Calculated properties

- trigonal Au2InSb3 (P3m1): PET-OMat-S (machine-learned potential) (remark: without LO-TO splitting) highest-frequency Γ mode without LO–TO splitting 159 cm^-1